crystal & case & functional & integrated spin density summed over all Ga sites [electrons] & integrated spin density summed over all H sites [electrons] & integrated spin density summed over all N sites [electrons] & integrated spin density summed over all P sites [electrons] \\
\hline
cubic GaP & defect pair of N incorporated on the P sublattice and interstitial H, charge 0, spin 1/2, about C3v symmetry & PBEsol on HSE06 geometries & 0.46 & 0.19 & 0.07 & 0.28 \\